{"compound": "SnLaMg", "space_group": "P6₃/mmc, no. 194", "method": "BLYP", "near-Fermi-level density of states (DOS, window half-width ≈ 0.4 eV) [states/eV per atom]": 0.605}